transition-state theory on rev-vdW-DF2//r²SCAN+rVV10 predicts that the reaction O-H* + WCl5 → O-WCl4* + HCl at a full inhibitor layer of (dimethylamino)trimethylsilane (bound by SiMe3(NMe2) + H* → SiC3H9* + C2H7N; 2.8 per nm²), less one molecule per cell, on amorphous SiO2 with 4.1 OH per nm² (1.45 nm² cell, gas at 10 Pa) (remark: not checked against measurements; one patch of a glass that a learned potential made; the slab has a lower form; with estimated vibrations) has a Arrhenius activation energy of desorption of the gaseous product (400 °C) of 0.43 eV and a log10 of the rate constant of desorption of the gaseous product in s⁻¹ (400 °C) of 12.4.